DFT results

When orthorhombic sodium ozonide (Imm2) is calculated with r²SCAN, the crystal density is 2.28 g/cm3, the decomposition energy (negative if stable) is 32 meV per atom and the cohesive energy E_c is 3.02 eV per atom. We ran HSE06 on monoclinic calcium tellurite (P21) (temperature: 300) and found that its largest eigenvalue of the κ_l tensor at 300 K (HSE06 + BTE) is 1.13 W/m-K, its directionally averaged lattice thermal conductivity κ_L of the isotopically pure crystal at 300 K from the HSE06 phonon BTE is 0.95 W/m-K, its relative contribution of four-phonon processes to the scattering of heat-carrying modes at 300 K, from the Boltzmann transport equation with HSE06 is 14.4 %, its phonon mean free path at which the normalized cumulative κ_L reaches 0.5 (BTE with HSE06, T = 300 K) is 19.6 nm, its BTE-calculated a-axis lattice thermal conductivity κ_L at T = 300 K at the HSE06 level is 0.65 W/m-K and its lattice thermal conductivity along the b axis at 300 K from the Boltzmann transport equation with HSE06 is 1.10 W/m-K. We ran r²SCAN on orthorhombic Sc5Zn2Sb (Cmcm) (remark: the magnetic order is undecided) and found that its net magnetization is 0.19 μ_B/atom. When orthorhombic AgMg2GaSe4 (Pmn21) is calculated with r²SCAN, the incompressibility is 53 GPa. When tetragonal TiWAu (P4/nmm) is calculated with r²SCAN, the volume per atom is 16.3 Å^3/atom. When monoclinic Ti3NbO8(10-2) surface (P2/m) is calculated with r2SCAN+rVV10, the E_vac − E_F is 4.79 eV. When hexagonal LuMn6Sn6(10-11) surface (P6/mmm) is calculated with r²SCAN, the E_vac − E_F is 4.36 eV. When orthorhombic RaNiS2 (Cmcm) is calculated with r2SCAN+U, the crystal density is 5.67 g/cm3. We ran HSE06 on rhombohedral CaZnO2 (R-3m) and found that its volume per atom is 11.6 Å^3/atom. We ran r²SCAN on Mn2FeAl3 (P4/mmm) and found that its volume per atom is 13.3 Å^3/atom. When tetragonal MgV4Ru5 (P4/mmm) is calculated with r2SCAN, from the Fermi surface, the mean plasma frequency is 3.66 eV. We ran r2SCAN+rVV10 on tetragonal Th4SbTe3 (P4/mmm) and found that its G is 56 GPa and its modulus of elasticity is 138 GPa. When monoclinic Sc5O7(20-3) surface (C2/m) is calculated with r²SCAN, the E_vac − E_F is 3.39 eV. When cubic La3Sc5O12 (Ia-3d) is calculated with r²SCAN, the r2SCAN-BTE κ_l ∥ a at 300 K is 3.78 W/m-K, the κ_L along b at 300 K (r2SCAN, phonon BTE) is 3.78 W/m-K, the κ_L along c at 300 K (r2SCAN-BTE) is 3.78 W/m-K, the phonon mean free path at which the normalized cumulative κ_L reaches 0.5 (BTE with r2SCAN, T = 300 K) is 79.7 nm, the directionally averaged lattice thermal conductivity κ_l at 300 K for a monoisotopic composition (Peierls–Boltzmann equation, r2SCAN) is 3.80 W/m-K and the proportion of heat-carrying phonon scattering due to four-phonon interactions in an r2SCAN BTE calculation at 300 K is 4.0 %. Measurements on CuGaTe2 (I-42d) find a thermal conductivity of 0.064 W/(cm K) (chalcopyrite). When chalcopyrite CuGaTe2 (I-42d) (temperature: 300) is calculated with HSE06+D3, the largest eigenvalue of the κ_l tensor at 300 K (HSE06 + BTE) is 14.57 W/m-K, the directionally averaged lattice thermal conductivity κ_L of the isotopically pure crystal at 300 K from the HSE06 phonon BTE is 14.20 W/m-K, the relative contribution of four-phonon processes to the scattering of heat-carrying modes at 300 K, from the Boltzmann transport equation with HSE06 is 17.5 %, the phonon mean free path at which the normalized cumulative κ_L reaches 0.5 (BTE with HSE06, T = 300 K) is 323.5 nm, the BTE-calculated a-axis lattice thermal conductivity κ_L at T = 300 K at the HSE06 level is 13.62 W/m-K and the lattice thermal conductivity along the b axis at 300 K from the Boltzmann transport equation with HSE06 is 13.62 W/m-K. We ran PBE0 on CaFe2O4-type BaDy2O4 and found that its crystal density is 8.05 g/cm3 and its decomposition energy (negative if stable) is -19 meV per atom. We ran r²SCAN on trigonal Sc2MgZn3 (P-3m1) and found that its computed bandgap is 0.00 eV. We ran full matrix elements in PBEsol, on HSE06's bands on tetragonal HgBeSe2 (I-42d) and found that its hole mobility calculated with full matrix elements is 51 cm2/V·s. When Bi10Te3 (R-3m) is calculated with r2SCAN+D4, the volume per atom is 35.7 Å^3/atom. When rhombohedral ZnInAsS (R3m) is calculated with strained cells' levels (r2SCAN, without spin-orbit coupling), the deformation potential constant for holes is 3.8 eV. When rhombohedral Ac4GeSe3 (R-3m) is calculated with r²SCAN, the volume per atom is 32.8 Å^3/atom. When rhombohedral Bi8S3 (R-3m) is calculated with r2SCAN+rVV10, the incompressibility is 37 GPa. We ran strained cells' stresses (r2SCAN) on rhombohedral ZrSnO3 (R-3) and found that its longitudinal modulus C_L as entered in AMSET is 56 GPa. When Ni3AlO6 (P-3m1) is calculated with r²SCAN, the ω_p,mid/ω_p,max (principal values) is 1, the flat-surface solar absorptance is 74 %, the light transmittance τ_v of a layer of thickness 10 nm under daylight illumination is 55 %, the −ε_1/ε_2 at 633 nm is 0.00, the reflectance at 633 nm is 25 % and the reflectance contrast between polarisations at 633 nm is 7 points. We ran r²SCAN on hexagonal Hf5Sn3B (P63/mcm) and found that its E_f is -0.59 eV per atom. We ran r²SCAN on monoclinic Zr8O3N (C2/m) and found that its E_f is -1.78 eV per atom. We ran r2SCAN+rVV10 on the (021) surface of Pd3Pb2Sb (Cmc21) and found that its specific surface energy is 0.97 J m⁻². In experiments on Sn (I41/amd), the mean surface energy is 0.68 J/m² (solid at melting point). We ran r²SCAN on bct tin(112) surface (I4/mmm) (remark: perhaps lowered by a distortion) and found that its specific surface energy is 0.21 J m⁻². We ran r²SCAN on Hf3Sn (Cmcm) and found that its crystal density is 12.69 g/cm3, its cohesive energy E_c is 5.88 eV per atom and its N(E_F) is 0.662 per eV per atom. When monoclinic Sb2AsS2 (C2/m) is calculated with r2SCAN+rVV10, the frequency of the most intense infrared-active mode is 109 cm^-1, the integrated intensity of the strongest infrared band is 988 km/mol per formula unit, the volume-normalised total infrared band strength is 23.40 km/mol per Å³, the IR intensity ratio I_max/ΣI is 34 % and the frequency of the highest optical mode at q = 0 neglecting LO–TO splitting is 327 cm^-1. When NaCuTiS3 (Pnma) is calculated with r2SCAN+rVV10, the incompressibility is 50 GPa. When orthorhombic Pd5Au3 (Cmmm) is calculated with r²SCAN, the G is 42 GPa and the modulus of elasticity is 117 GPa.